DFT results

Within SCAN, O2 Ti1 [P3121] is found to have a computed band gap of 3.80 eV. When O2 Ti1 (phase not stated) is measured, the band gap is 3.2 eV.
Within LDA, CuGaI4 [P2/m] (at 1.5 GPa) is found to have a computed band gap of 0.00 eV.
A 2D sheet of Ge1 Sb4 Sn1 Te8 (+1.6% uniaxial strain in its plane, at right angles to a shortest lattice vector) was studied in HSE06 (remark: doubtful: the k-points may have missed a band edge, or a crossing of bands), where its computed band gap equals 0.27 eV.
Within r2SCAN, Br1 Cs1 Ge1 I2 [Pmmm] is found to have a computed band gap of 1.76 eV.
Within HSE06@PBE, MgCdZn2O4 [P3m1] is found to have a computed band gap of 2.04 eV.
Within WC, Ag1 O3 W1 [Pm-3m] is found to have a computed band gap of 0.00 eV.
Hf1 O8 Si2 Zr1 [Pmmm] (on the lattice of HfTiSi2O8) was studied in HSE06, where its computed band gap equals 3.63 eV.
Within HSEsol, Nb1 O10 Ta2 V1 [Pm] (+1.5% uniaxial strain along [001], other dimensions held) is found to have a computed band gap of 2.89 eV.
ordered MoS0.5Se1.5 [P-6m2] (-1.5% biaxial strain in the (0001) plane) was studied in PBE+D3(BJ), where its computed band gap equals 0.43 eV.
Within HSEsol, O4 Ta1 W1 [Pmn21] is found to have a computed band gap of 0.00 eV.
Within r2SCAN, C1 N3 Ti2 Zr2 [R-3m] is found to have a computed band gap of 0.00 eV.
K2ClI [Amm2] was studied in HSE06@PBE, where its computed band gap equals 4.89 eV.
Within HSE06@PBE, InAlO3 [P63/mmc] is found to have a computed band gap of 4.04 eV.
cubic diamond (C) was studied in HSE06, where its computed band gap equals 5.32 eV. As measured, it has a band gap of 5.47 eV (diamond, undoped).
Hf2 Nb1 O8 Zr1 [Pmm2] (+2.4% biaxial strain in the (010) plane, other dimensions held) was studied in PBEsol+SOC, where its computed band gap equals 0.00 eV.
β-Ge3N4 [P63/m] (started as P63/m) was studied in revTPSS, where its computed band gap equals 1.78 eV.
Within HSE06, Li2 Nb1 O6 Ta1 [C2] is found to have a computed band gap of 5.28 eV.
O6 Sr1 Zr3 [P4/mmm] was studied in HSE06, where its computed band gap equals 0.00 eV.
ordered Cd0.25Zn0.75Te [P3m1] was studied in PBE, where its computed band gap equals 0.76 eV.
Al1 As6 Ga3 In2 [P3m1] was studied in WC (remark: doubtful: the gap is so narrow that the bands may be crossed or inverted), where its computed band gap equals 0.02 eV.
LaTaO4 [Cmc21] (+2.4% biaxial strain in the (001) plane) was studied in WC, where its computed band gap equals 3.00 eV.
Within HSE06, O6 Pb1 Sr1 Ti2 [P4mm] (P4mm order with 33% unlike pairs) is found to have a computed band gap of 3.30 eV. In experiments on Pb0.5Sr0.5TiO3 (alloy), the optical gap is 3.55 eV (film).
Within LDA, ordered Hf0.75Ti0.25O2 [Amm2] (on the lattice of Hf3ZrO8) is found to have a computed band gap of 2.58 eV.
Within HSE06@PBE, ordered Sn0.5Si0.5O2 [Pc] (+4.5% biaxial strain in the (001) plane) is found to have a computed band gap of 4.98 eV.